First-principles data

We ran AM05 on intermetallic Pd6Cu2AuZn3 (space group Cmmm) (remark: doubtful: it includes the strain energy of another functional's geometry) and found that its E_mix (ref. Pd2AuZn and Pd2CuZn, both P4/mmm) is 17.77 meV/atom.